{"compound": "Bi4Ir6O19", "space_group": "I23, cubic", "method": "r2SCAN", "bulk modulus B_0 [GPa]": 120}
{"compound": "LiSnF3", "space_group": "R3m, rhombohedral", "method": "r2SCAN+rVV10", "bulk modulus B_0 [GPa]": 33}
{"compound": "Ni4FeS4", "space_group": "P4mm", "method": "r2SCAN", "bulk modulus B_0 [GPa]": 70}
{"compound": "Zr6C5", "space_group": "C2/m, monoclinic", "method": "r2SCAN", "bulk modulus B_0 [GPa]": 192}
{"compound": "perovskite dysprosium orthogallate", "method": "r2SCAN", "bulk modulus B_0 [GPa]": 205}
{"compound": "MgNi4Al3", "space_group": "R-3m", "method": "r2SCAN", "bulk modulus B_0 [GPa]": 152}
{"compound": "Fe6CoSi", "space_group": "R-3m, rhombohedral", "method": "r2SCAN", "bulk modulus B_0 [GPa]": 182}
{"compound": "Sc4Se3S2", "space_group": "C2/m, monoclinic", "method": "r2SCAN", "bulk modulus B_0 [GPa]": 66}